Computed values

DFT-r2SCAN gives AlN [P63mc] (wurtzite structure, in compression along [0001], other stresses relaxed) a shortest Al–N bond length at peak stress among bonds present in the unstrained crystal of 1.87 angstrom and a length of the longest original Al–N bond at the stress maximum of 1.88 angstrom.
ωB97X-D3(BJ) predicts that gaseous Al(NH2)3⁺ (doublet, cation of: triamidoaluminium) has a center-to-ligand d_min(Al–N) of 1.738 angstrom, a max. central atom-ligand distance d(Al-N) of 1.940 angstrom, a narrowest N–Al–N angle of 109 deg and a maximum bond angle θ(N-Al-N) of 142 deg.
ωB97X-D3(BJ) gives gaseous Al(Me-amd) (name: (N,N'-dimethylacetamidinato)aluminium) a center-to-ligand d_min(Al–N) of 2.018 angstrom, a max. central atom-ligand distance d(Al-N) of 2.025 angstrom and a N-Al-N bond angle of 65 deg.
ωB97X-D3(BJ) gives gaseous Al(NMe2)3⁺ (doublet, cation of: tris(dimethylamido)aluminium) a center-to-ligand d_min(Al–N) of 1.743 angstrom, a max. central atom-ligand distance d(Al-N) of 1.936 angstrom, a narrowest N–Al–N angle of 112 deg and a maximum bond angle θ(N-Al-N) of 137 deg.
PBE0-D3(BJ) gives gaseous AlH2(iPr-amd) (iPr-amd: N,N'-diisopropylacetamidinate) a minimum centre–ligand Al–N bond length of 1.929 angstrom, a maximum aluminum-nitrogen bond distance, central atom to ligand of 1.932 angstrom, an Al-H bond length (central atom to ligand) of 1.594 angstrom, an IAO atomic charge at the Al centre of 0.79 e and an atoms-in-molecules (AIM) charge of the central Al of 2.34 e.